Simulation summary

When BiCu2O4 (space group Imma) is calculated with r2SCAN+U, the volume is 13 Å3/atom.
When NaCu3TiSe4 (space group P-43m) (temperature: 300) is calculated with r²SCAN, the largest eigenvalue of κ_lat (r2SCAN, phonon BTE, T = 300 K) is 1.59 W m⁻¹ K⁻¹, the mean κ_lat at room temperature with no phonon–isotope scattering (r2SCAN phonon BTE) is 1.60 W m⁻¹ K⁻¹, the four-phonon scattering fraction for heat-carrying modes at room temperature from the Boltzmann transport equation with r2SCAN is 15.1 %, the r2SCAN BTE mean free path Λ_50 at 50% thermal conductivity accumulation at room temperature is 12.0 nm, the lattice thermal conductivity along the a axis at room temperature from the Boltzmann transport equation with r2SCAN is 1.59 W m⁻¹ K⁻¹ and the lattice thermal cond. κ_latt ∥ b (T = 300 K, r2SCAN, Boltzmann eq.) is 1.59 W m⁻¹ K⁻¹.
When AlHTe (space group Pbca) is calculated with a calculation of effective masses (r2SCAN on HSE06+D3's structure, without spin-orbit coupling), the magnitude of the exchange splitting of the conduction band edge is 0.00 eV, the energy of the next band above the CBM at the same k-point, relative to the CBM is 0.35 eV, the smallest energy separation to the next band among states near the valence band maximum is 0.00 eV, the minimum eigenvalue of the hole effective-mass tensor is 0.78 m0, the maximum eigenvalue of the hole effective-mass tensor is 1.21 m0 and the energy separation between the VBM and the opposite-spin valence band edge is 0.00 eV.
We ran r²SCAN on V2Be3Si (space group P63/mmc) and found that its room-temperature resistivity is 15 micro-ohm cm.